First-principles data

diamond cubic Si, Vac_Si–In_Si complex, charge -2, spin 1/2, about C2h symmetry, nucleus: Si with 4 Si at 2.35 to 2.37 Å, 2.35 Å from the atom with the most spin, mean of 4 alike | DD-PBE0 on HSE06 geometries (remark: the isotropic part lacks core polarization) | isotropic HFCC of ²⁹Si: 0.27 MHz | b(²⁹Si) (A∥ = a + 2b): -2.24 MHz
beta-N4Si3 in P63/m, O_i–Al_Si complex, charge +1, spin 1, about C1 symmetry, nucleus: Si with 4 N at 1.72 to 1.74 Å, 3.49 Å from the atom with the most spin | DD-PBE0 on HSE06 geometries (remark: the isotropic part lacks core polarization) | isotropic HFCC of ²⁹Si: 10.7 MHz | b(²⁹Si) (A∥ = a + 2b): 0.20 MHz
4H-CSi, W_Si, 4H polytype, charge +1, spin 1/2, on the quasi-cubic site of Si, about Cs symmetry, nucleus: Si with 4 C at 1.87 to 1.88 Å, 3.14 Å from the atom with the most spin, mean of 2 alike | hybrid DFT (HSE06) (remark: the isotropic part lacks core polarization) | isotropic HFCC of ²⁹Si: -55.4 MHz | b(²⁹Si) (A∥ = a + 2b): -3.86 MHz
α-quartz O2Si, F_i–Mg_Si complex, charge -2, spin 1/2, about C1 symmetry, nucleus: Si with 4 O at 1.64 to 1.69 Å and 1 F at 1.77 Å, 1.67 Å from the atom with the most spin | hybrid DFT (HSE06) (remark: the isotropic part lacks core polarization) | isotropic HFCC of ²⁹Si: 35.9 MHz | b(²⁹Si) (A∥ = a + 2b): -0.97 MHz